We ran HSE06 on interstitial Ga in theta-Al2O3 (C2/m) (in the lowest form on its migration path) (remark: a rival form or path lies close; not checked against measurements) and found that its lowest principal value of the elastic dipole (positive if it expands the crystal) (charge +1, Fermi level at the valence band top) is 14.4 eV, its middle principal value of the elastic dipole (positive if it expands the crystal) (charge +1, Fermi level at the valence band top) is 25.4 eV and its highest principal value of the elastic dipole (positive if it expands the crystal) (charge +1, Fermi level at the valence band top) is 40.9 eV.